Simulation summary

According to rev-vdW-DF2, HfSSe (S-Hf-Se from the top) on GaSe in the AbbA AcB stacking (site order bottom to top, uppercase = anion, coherently strained layers) (remark: not checked against measurements; sensitive to the choice of valence shells) has a ΔE_stack w.r.t. AbbA BaC of 60.33 meV per unit cell and an interlayer distance between facing atomic planes of 3.744 angstrom.